When RuCuAl4 [Cmmm, #65] is calculated with DFT (r2SCAN), the average DOS within approximately ±0.2 eV of the Fermi level is 0.290 states/eV per atom.